Computed values

Calculations on NaNbS2 in P63/mmc with PET-MAD-S 1.6 (machine-learned potential) (remark: without LO-TO splitting) yield a maximum zone-center phonon frequency (no LO-TO splitting) of 406 cm-1.

Calculations on MgPbO2 in P4mm with LDA+U yield a computed E_gap of 1.74 eV.